Computed values

formula  symmetry  system  method  remark  result
InLiGeSe₄  I4̄, no. 82  -  WC  -  lowest optical phonon at the zone centre (negative if imaginary) 63.85 cm⁻¹
BNH₅F  Cmc2₁, no. 36  -  HSE06+BSE  -  median energy of the optical transitions 10.03 eV
RhLi₂Cs₂O₄  Immm, no. 71  (001) in-plane biaxial strain of +2%  PET-OMat-S (machine-learned potential)  -  energy relative to the unstrained cell 4.989 meV/atom; mean in-plane stress, positive in tension 2.213 GPa
RuMn₄Nb₅  P4/mmm, no. 123  -  DFT-LDA  doubtful: the average over energy may be far from the value at the Fermi level itself, and can even change the other way  density of states within about 0.2 eV of the Fermi level 0.569 states/eV per atom
In₃Pd₂Y₃  P6̄2m, no. 189  (0001) in-plane biaxial strain of -1.6%  DFT (PBEsol)  -  volume 22 Å³ per atom
SnGeS2Se2  Cm  -1% biaxial strain in the (100) plane  HSE06+D3  -  longest distance from Ge to its first shell of neighbours 2.535 Å; strain normal to the (100) plane 0.537 %
C₆FI₂N₃O₆  C2, no. 5  +1% [001] uniaxial strain  HSE06+D3  -  theoretical band gap 3.2 eV
InNb₃N  Cmcm, no. 63  -  SCAN+rVV10  -  density of states within about 0.2 eV of the Fermi level 0.661 states/eV per atom
Cs2NaLi2Br5  P1  -1.5% uniaxial strain along [100]  HSE06 hybrid DFT  -  theoretical band gap 5.5 eV
BaCa2Cu2Al2  R-3m  -  MACE-MPA-0 (machine-learned potential)  doubtful: it relaxed to a cell whose proportions differ from the given one's by over 8%  shear modulus (Hill average) 13.08 GPa; Young's modulus (Hill average) 34.02 GPa; elastic constant C11 59.24 GPa; elastic constant C12 26.33 GPa; elastic constant C13 26.12 GPa; elastic constant C33 23.80 GPa
In₄Pd₂Sc₃  P6̄, no. 174  -  r2SCAN meta-GGA  -  elastic constant C33 114.8 GPa; elastic constant C44 66.24 GPa; Poisson's ratio (Hill average) 0.270; longitudinal speed of sound in a polycrystal 4.680 km/s; transverse speed of sound in a polycrystal 2.629 km/s; elastic Debye temperature 318.6 K
Cu₇Fe  Fm3̄m, no. 225  -  HISS  not the ground state  density of states within about 0.2 eV of the Fermi level 0.637 states/eV per atom; spin polarisation near the Fermi level -62.62 %; largest spin moment on one atom 3.437 μB